Task: estimate the HSE result for Bi substituting for Nb in Cs2NbBr2I4 (I4/mmm) (1 in 4).
Answer: density of states within about 0.4 eV of the Fermi level 0.305 states/eV per atom

Q: What does r²SCAN give for the (101) surface of Mn2GeSe4 (I-42m) (15.2 Å film) (remark: not the ground state)?
A: The surface energy is 0.36 J/m².

Q: What does HISS give for Ni substituting for Al in TaIr3Al2 (P4/mmm) (1 in 8) (remark: doubtful)?
A: The net spin moment of the cell is 2.185 μB.

Task: estimate the HSE result for cubic ZnCu (Fd-3m).
Answer: density of states within about 0.4 eV of the Fermi level 0.220 states/eV per atom

Q: What does rVV10 give for In substituting for Ca in CaCl2 (P42/mnm) (1 in 8) (remark: doubtful)?
A: The net spin moment of the cell is 0.322 μB and the largest spin moment on one atom is 0.130 μB.

Q: What does GGA-PBEsol give for monoclinic Ca₂Fe₂Ge₂N (010) (C2/m) (7.9 Å film)?
A: The computed band gap is 0.00 eV.

Q: What does vdW-DF-C09 give for orthorhombic CaMg₃La₂Pt₄ (C222)?
A: The computed band gap is 0.00 eV.

Task: estimate the GGA-PBEsol result for Er substituting for Ba in BaSi2 (P4332) (1 in 8).
Answer: computed gap between filled and empty levels 0.000 eV

Q: What does vdW-DF2 give for orthorhombic Ta₂V₆Pd (Immm) (remark: doubtful: it includes the strain energy of another functional's geometry)?
A: The formation energy is -0.02 eV per atom.

Q: What does GGA-PBEsol give for tetragonal Ni₃GeSe₄ (100) (I-42m) (5.4 Å film)?
A: The work function is 4.89 eV.

Task: estimate the LDA result for a nanosheet of monoclinic CrAlSe₃ (P2₁/m) (1 layer).
Answer: ionization energy 5.81 eV

Q: What does M08-HX give for rhombohedral Rb₂FeSe₂O₆ (R-3m)?
A: The computed gap between filled and empty levels is 7.364 eV and the largest spin moment on one atom is 3.763 μB.